At the r²SCAN level, Zn on Ti's site in anatase TiO2 (I41/amd) (charge 0, atom: Ti with 6 O at 1.78 to 2.04 Å, 3.2 Å from the defect) (remark: metastable, as the same atoms form a lower defect) shows a ground-state Bader charge of Ti of 2.29 e and a Δq$_{Bader}$(Ti) relative to the pristine bulk of -0.05 e.